Formula  Symmetry  Case  Functional  Result
CaV2O4  Pnma  -  PBEsol+DMFT at 600 K  fractional character of one magnetic ion type at the poorer band-gap edge from DMFT 88 %
monoclinic Co₂As₂O₅  C2/c  double counting: following, bands: pbesol, kelvin: 600  PBEsol+DMFT at 600 K  fractional character of one magnetic ion type at the poorer band-gap edge from DMFT 27 %
orthorhombic Ti₃CaO₇  Pnma  -  r2SCAN+DMFT at 600 K  fractional character of one magnetic ion type at the poorer band-gap edge from DMFT 0.00 %
LiNiPO4  Pnma  -  PBEsol+DMFT at 600 K  fractional character of one magnetic ion type at the poorer band-gap edge from DMFT 69 %
Co7O2(AsO6)(AsO4)  Imma  -  PBEsol+DMFT at 600 K  fractional character of one magnetic ion type at the poorer band-gap edge from DMFT 0.00 %; DMFT lasting moment m averaged over the Co sites 2.87 μ_B
MgCoO2  P4/mmm  double counting: following, bands: pbesol, kelvin: 600  PBEsol+DMFT at 600 K  fractional character of one magnetic ion type at the poorer band-gap edge from DMFT 85 %